Calculated properties

## In3AlGa2N6 in Cm
DFT (PBEsol) results
mean distance from Ga to its 4 nearest neighbours: 2.004 Å
mean distance from Al to its 4 nearest neighbours: 1.942 Å